## Y4C4Te (No. 2)
r²SCAN+rVV10 results
mass per unit volume: 4.73 g/cm³
decomposition energy ΔE_d (compound minus competing phases): 111 meV atom⁻¹
E_coh per atom: 6.29 eV/atom
N(E_F): 0.44 per eV per atom

## CsNaLiAlO3 (No. 12)
PBE0 results
computed E_gap: 5.51 eV

## Nd3Ni3Sb4 (No. 220)
r2SCAN results
average volume per atom: 22.4 Å3/atom

## Sr2AlNbO6 (Fm-3m)
r2SCAN results
ΔH_f: -3.29 eV/atom

## B20 ReSi
r2SCAN results
ΔH_f: -0.29 eV/atom
experiment: formation enthalpy -52.7 kJ/mol (cubic, 298 K, uncertainty 20.9 kJ/mol)

## TiW2N4 (No. 58)
r2SCAN results
mass per unit volume: 10.61 g/cm³
E_coh per atom: 6.71 eV/atom
N(E_F): 0.057 per eV per atom

## U4Tc7Ge6 (No. 229)
r2SCAN results
average volume per atom: 16.9 Å3/atom

## Bi2BeTa2O9 (Cc)
r2SCAN results
average volume per atom: 12.7 Å3/atom

## BiSb3S6 (No. 26)
r²SCAN+rVV10 results
mass per unit volume: 5.15 g/cm³
decomposition energy ΔE_d (compound minus competing phases): 4 meV atom⁻¹
E_coh per atom: 3.29 eV/atom

## Sr2Lu4Si9CN16 (No. 8), spin polarisation off
r2SCAN results
mass per unit volume: 5.74 g/cm³
E_coh per atom: 6.03 eV/atom

## VNi2Bi (I4/mmm)
r2SCAN results
average volume per atom: 17.6 Å3/atom

## (100) AlRh2S4 surface (No. 12)
r²SCAN+rVV10 results
electron work function: 5.98 eV

## (010) ordered Ta0.2Nb0.8C surface (No. 71)
r2SCAN results
electron work function: 3.61 eV

## Y5Pd2Cu2 (No. 139)
r2SCAN results
ΔH_f: -0.48 eV/atom

## ordered ZnSn0.5Si0.5N2 (No. 31)
HSE06 results
computed E_g^dir: 2.59 eV
computed electronic band gap E_g with SOC included: 2.59 eV
mass per unit volume: 5.90 g/cm³
decomposition energy ΔE_d (compound minus competing phases): 34 meV atom⁻¹

## CuAsTe (P-3m1)
r2SCAN results
mass per unit volume: 5.91 g/cm³
decomposition energy ΔE_d (compound minus competing phases): 51 meV atom⁻¹
E_coh per atom: 3.03 eV/atom
N(E_F): 0.31 per eV per atom